First-principles data

We ran MACE-MPA-0 (machine-learned potential) on MgLa2ZrO6 (space group R-3) and found that its lowest optical-branch frequency at the BZ center (negative for an imaginary mode) is -40.66 1/cm. When Sr4Ir2Pt2C3N (space group Fmmm) is calculated with DFT-r2SCAN, the lowest optical-branch frequency at the BZ center (negative for an imaginary mode) is 53.47 1/cm. We ran rVV10 on ZnN6 (space group P21/c, monoclinic) ((100) biaxial strain, ε∥ = +1.5%, ε⊥ = 0) and found that its lowest optical-branch frequency at the BZ center (negative for an imaginary mode) is 27.74 1/cm. When ScCoZn (space group Imma, orthorhombic) is calculated with DFT-HSE06, the lowest optical-branch frequency at the BZ center (negative for an imaginary mode) is -54.90 1/cm. When YAu2Al2 (space group I4/mmm, tetragonal) is calculated with DFT-HSE06, the lowest optical-branch frequency at the BZ center (negative for an imaginary mode) is 69.35 1/cm. When Ag2HgSiSe3Te (space group Cm, monoclinic) is calculated with DFT (LDA), the lowest optical-branch frequency at the BZ center (negative for an imaginary mode) is 18.38 1/cm. When Ca2CoZnO2Se2 (space group P3m1, trigonal) is calculated with SevenNet-0 (machine-learned potential) (remark: not the ground state), the lowest optical-branch frequency at the BZ center (negative for an imaginary mode) is 51.34 1/cm. When Nb4RuMo3 (space group P4/mmm, tetragonal) is calculated with DFT-PBEsol, the lowest optical-branch frequency at the BZ center (negative for an imaginary mode) is 65.56 1/cm, the basal-plane ρe-ph at 300 K is 8.955 uOhm cm, the 300 K lattice-scattering resistivity along c is 15.77 uOhm cm, the λep is 0.371 and the 300 K electron mean free path is 10.48 nm. We ran PET-OMat-S (machine-learned potential) on Rh10SnPb (space group C2/m, monoclinic) (uniaxially strained by -2% along [100]) and found that its lowest optical-branch frequency at the BZ center (negative for an imaginary mode) is 66.56 1/cm. We ran r2SCAN+D4 on aluminium monoselenide (space group Pnnm, orthorhombic) and found that its lowest optical-branch frequency at the BZ center (negative for an imaginary mode) is 56.55 1/cm, its one-third of the trace of the high-frequency dielectric tensor is 6.061 and its long-wavelength refractive index n∞ averaged over polarisation directions is 2.462. We ran DFT-r2SCAN on BeHgZn2S4 (space group R3m, rhombohedral) and found that its lowest optical-branch frequency at the BZ center (negative for an imaginary mode) is 27.24 1/cm. When corundum divanadium trioxide (space group R-3c, rhombohedral) (biaxial ε∥ = -1%, (10-10) plane) is calculated with MACE-MPA-0 (machine-learned potential), the lowest optical-branch frequency at the BZ center (negative for an imaginary mode) is 162.6 1/cm. When Mn2NiPt9 (space group P-3m1, trigonal) (biaxial ε∥ = +1.6%, (0001) plane) is calculated with PET-OMat-S (machine-learned potential), the lowest optical-branch frequency at the BZ center (negative for an imaginary mode) is 67.54 1/cm. When ZnHfF6 (space group R-3) (on the lattice of ZnTiF6) is calculated with DFT-r2SCAN, the lowest optical-branch frequency at the BZ center (negative for an imaginary mode) is 124.2 1/cm, the one-third of the trace of the high-frequency dielectric tensor is 2.329, the long-wavelength refractive index n∞ averaged over polarisation directions is 1.526 and the refractive index difference ne − no is -0.001. When VCu3 (space group Pm-3m, cubic) is calculated with SevenNet-l3i5 (machine-learned potential), the lowest optical-branch frequency at the BZ center (negative for an imaginary mode) is 145.1 1/cm. When CsYSeTe (space group R3m) (on the lattice of CsAcSeTe) is calculated with DFT-r2SCAN, the lowest optical-branch frequency at the BZ center (negative for an imaginary mode) is 39.15 1/cm, the one-third of the trace of the high-frequency dielectric tensor is 5.043, the long-wavelength refractive index n∞ averaged over polarisation directions is 2.245 and the refractive index difference ne − no is -0.302. We ran DFT-PBEsol on Sr2CN2F2 (space group P-3m1) (+1% uniaxial strain along [1-100]) and found that its lowest optical-branch frequency at the BZ center (negative for an imaginary mode) is 70.15 1/cm. We ran DFT-r2SCAN on Ni3AgN (space group Pm-3m) (+3% biaxial strain in the (001) plane, other dimensions held) and found that its lowest optical-branch frequency at the BZ center (negative for an imaginary mode) is 134.2 1/cm. We ran DFT-PBEsol on VPd2Au (space group P4/mmm, tetragonal) (uniaxially strained by +0.75% along [100]) and found that its lowest optical-branch frequency at the BZ center (negative for an imaginary mode) is 78.04 1/cm. We ran MACE-MPA-0 (machine-learned potential) on LaIrCu (space group Imma) and found that its lowest optical-branch frequency at the BZ center (negative for an imaginary mode) is 59.30 1/cm. We ran DFT-PBEsol on ScCuS2 (space group P3m1) and found that its lowest optical-branch frequency at the BZ center (negative for an imaginary mode) is 107.5 1/cm, its one-third of the trace of the high-frequency dielectric tensor is 11.07 and its long-wavelength refractive index n∞ averaged over polarisation directions is 3.327. When ZnBi2TiO6 (space group R3) is calculated with SevenNet-0 (machine-learned potential), the lowest optical-branch frequency at the BZ center (negative for an imaginary mode) is 80.40 1/cm. We ran PET-OMAD-S (machine-learned potential) on ordered In0.75Al0.25P0.5As0.5 (space group Amm2, orthorhombic) (uniaxially strained by +0.5% along [001]) and found that its lowest optical-branch frequency at the BZ center (negative for an imaginary mode) is 43.26 1/cm. We ran vdW-DF2 on ordered Cd0.25Zn0.75Se0.75Te0.25 (space group R3m, rhombohedral) and found that its lowest optical-branch frequency at the BZ center (negative for an imaginary mode) is 45.07 1/cm.